Simulation summary

Q: What does r2SCAN give for Ni2IrZn in Cm?
A: The electronic density of states at the Fermi level N(EF) is 0.76 per eV per atom.

Q: What does r2SCAN give for YRu2Zn2B in P4/mmm?
A: The elastic modulus c11 is 332 GPa, the elastic modulus c12 is 64.9 GPa, the elastic modulus c13 is 89.0 GPa, the elastic modulus c33 is 241 GPa, the elastic modulus c44 is 43.2 GPa and the elastic modulus c66 is 79.1 GPa.

Q: What does r2SCAN give for VWFe in P4/nmm?
A: The bulk resistivity times mean free path along the axis where the product is largest is 15.1 ×10⁻¹⁶ Ω m² and the spin polarization of the current is -12 %.

Q: What does r2SCAN give for CaLaGa4 in Immm?
A: The imaginary dielectric function ε2 (interband only) at 3 eV is 14 and the imaginary dielectric function ε2 (interband only) at 5 eV is 8.6.